Rh10SnPb in C2/m, monoclinic by r2SCAN+rVV10 -> N(E) within ~0.4 eV of EF 1.160 states/eV per atom, mixing enthalpy with respect to Cmmm Rh5Sn and Cmmm Rh5Pb 2.210 meV atom⁻¹
SiPdGe in P-62m, hexagonal by MACE-MPA-0 (machine-learned potential) -> volume per atom 17.3 A^3/atom
MgCd4ZnS6 in P3m1 by N12-SX -> calculated band gap 2.64 eV
RuIrO4 in Cmmm, orthorhombic by mBEEF -> N(E) within ~0.2 eV of EF 0.441 states/eV per atom
Zr2TiRh in P4/mmm, tetragonal by r2SCAN -> heat of formation -0.41 eV per atom
NiAg3 in P4/mmm, tetragonal by PBEsol (remark: without LO-TO splitting) -> highest phonon wavenumber at q = 0 (without LO–TO splitting) 223 cm^-1
BaAs2 in C2/c, monoclinic by r2SCAN -> mean first-shell distance ⟨R⟩ for the As site 2.514 angstrom
K2CdGeSe4 in I-42m, tetragonal by PET-OMat-S (machine-learned potential) -> bulk elastic modulus 20 GPa
Zr2MoSe3Te3 in P3m1 by rVV10 -> elastic tensor component C33 47.34 GPa, elastic tensor component C44 15.88 GPa, Voigt-Reuss-Hill Poisson ratio ν_VRH 0.230
Ir10NiPt in I4/mmm, tetragonal by HSE12s -> volume per atom 13.7 A^3/atom
Ag2AlGaS2Te2 in P1, triclinic by PET-MAD-S 1.6 (machine-learned potential) -> bulk elastic modulus 52 GPa
TaPt5 in C2/m, monoclinic, (001)-plane biaxial strain: -1.5% by PBEsol (remark: without LO-TO splitting) -> highest phonon wavenumber at q = 0 (without LO–TO splitting) 189 cm^-1